{"compound": "iridium (Ir)", "space_group": "#225", "system": "Ar randomly substituted for Ir, 2.9 per 100 lattice sites", "method": "PBEsol", "minimum Ar–Ar nearest-neighbor distance [Å]": 2.52, "d_min(Ar–Ir) [Å]": 2.69, "minimum Ir–Ir nearest-neighbor distance [Å]": 2.57}